compound, case, theory, remark, standard Gibbs energy change at 25 °C [kJ/mol]
"aqueous conversion of [Ga(C4H3O6)(H2O)3] (octahedral, singlet, ligand bound by 1 alcohol O and 2 carboxyl O, protonated at alcohol O) to [Ga(C4H4O6)(OH)(H2O)2] (octahedral, singlet, ligand bound by 1 alcohol OH and 2 carboxyl O, protonated at alcohol O and coordinated alcohol O)", "balanced by liquid water; ligand, in any protonation state: L-tartrate", ωB97M-V/SMD//B3LYP-D4 with no outer waters, not checked against measurements, 7.6
"aqueous conversion of [Sn(C5H7O2)(H2O)2]⁺ (distorted seesaw, singlet, ligand bound by 2 carbonyl O) to [Sn(C5H7O2)(H2O)3]⁺ (square pyramidal, singlet, ligand bound by 2 carbonyl O)", "balanced by liquid water; ligand, in any protonation state: acetylacetonate", r2SCAN-D4/SMD//B3LYP-D4 with no outer waters, not checked against measurements, 13.8
"aqueous conversion of [ZrCl3(OH)(H2O)2] (distorted octahedral, singlet) to [ZrCl3(OH)(H2O)3] (capped trigonal prismatic, singlet)", balanced by liquid water, r2SCAN-D4/SMD//B3LYP-D4 with no outer waters, not checked against measurements, 21.7
"aqueous conversion of [Ag(NH3)(H2O)3]⁺ (roughly tetrahedral, singlet) to [Ag(NH3)(H2O)]⁺ (linear, singlet)", balanced by liquid water, LC-ωPBE-D3(BJ)/SMD//B3LYP-D4 with no outer waters, not checked against measurements, -18.9